First-principles data

- Ni<sub>3</sub>Pt<sub>3</sub>Ga<sub>2</sub> in Pmmm, no. 47: DFT (r2SCAN) average QTAIM atomic volume of Ni 10.9 Å^3, average QTAIM atomic volume of Pt 17.3 Å^3, average QTAIM atomic volume of Ga 10.5 Å^3
- Mn4FeCo10Ge5 in R-3m: DFT (r2SCAN) average QTAIM atomic volume of Mn 10.0 Å^3, average QTAIM atomic volume of Fe 10.2 Å^3, average QTAIM atomic volume of Co 11.4 Å^3, average QTAIM atomic volume of Ge 13.2 Å^3
- NaIBr<sub>4</sub> in C2/c, no. 15: r²SCAN+rVV10 average QTAIM atomic volume of Na 9.6 Å^3, average QTAIM atomic volume of I 29.6 Å^3, average QTAIM atomic volume of Br 40.4 Å^3
- Ba3Au4Al2 in C2/m: DFT (r2SCAN) average QTAIM atomic volume of Ba 27.7 Å^3, average QTAIM atomic volume of Au 35.8 Å^3, average QTAIM atomic volume of Al 12.9 Å^3